First-principles data

r2SCAN gives Hg2TeF5 (C2) (wavelength: 326, thickness: 10) a contrast of the reflectance between polarisations at 326 nm of 28 points.